Sc5Ni4Rh in P4/mmm was studied in r²SCAN (remark: metallic, and in good metals electrons carry most of the heat), where its B/G equals 2.35, its longitudinal sound velocity equals 5.71 km/s, its transverse elastic wave velocity vt equals 2.97 km/s, its vm equals 3.33 km/s, its ΘD equals 395 K and its minimum phonon thermal conductivity equals 1.0 W/(m K).
Within r²SCAN, LaScNi2Si2 in P-3m1 is found to have a V/N of 17.5 Å^3/atom.
HgCrSeO6 in C2 was studied in r²SCAN, where its ΔHf equals -1.05 eV per atom.
Within r²SCAN, LaPt2Cu in R-3m is found to have an avg. Bader charge (La) of 1.57 e, an avg. Bader charge (Pt) of -0.84 e and an avg. Bader charge (Cu) of 0.11 e.